r2SCAN on HSE06 geometries gives the Ga<sub>Si</sub>-Cr<sub>i</sub> complex in c-silicon (charge 0, spin 5/2, about C3v symmetry, nucleus: Si with 3 Si at 2.34 to 2.39 Å, 1 Ga at 2.47 Å and 1 Cr at 2.74 Å, 2.74 Å from the atom with the most spin, mean of 3 alike) (remark: the isotropic part lacks core polarization) an isotropic ²⁹Si hyperfine coupling a of 1.23 MHz and an axial ²⁹Si hyperfine coupling b (A∥ = a + 2b) of -1.81 MHz.
DD-PBE0 on HSE06 geometries gives the F<sub>C</sub>-P<sub>C</sub> complex in 4H-silicon carbide (4H polytype, charge +1, spin 1/2, on the quasi-cubic site of C and the quasi-cubic site of C, about C1 symmetry, nucleus: Si with 4 C at 1.87 to 1.90 Å, 2.98 Å from the atom with the most spin) (remark: the isotropic part lacks core polarization) an isotropic ²⁹Si hyperfine coupling a of -22.9 MHz and an axial ²⁹Si hyperfine coupling b (A∥ = a + 2b) of -1.06 MHz.